First-principles data

r2SCAN predicts that CaGaAs (space group Pnma) has a 4s-projected electron count per Ga site in the occupied bands of 1.1, a centroid of the occupied Ga 4s PDOS (E<sub>F</sub> = 0) of -7.45 eV, a 4p-projected electron count per Ga site in the occupied bands of 2.2, a 4s-projected electron count per As site in the occupied bands of 1.6, a centroid of the occupied As 4s PDOS (E<sub>F</sub> = 0) of -11.36 eV and a 4p-projected electron count per As site in the occupied bands of 4.3. HSE06 gives NaZnSc(SO4)3 (space group R3c) a theoretical E<sub>g</sub> of 6.46 eV. r²SCAN+rVV10 gives RbAgPaTe<sub>3</sub> (space group Cmcm) a formation energy per atom of -0.99 eV per atom. r²SCAN+rVV10 predicts that Ca<sub>5</sub>MgTe<sub>6</sub> (space group C2/m) has a formation energy per atom of -1.76 eV per atom.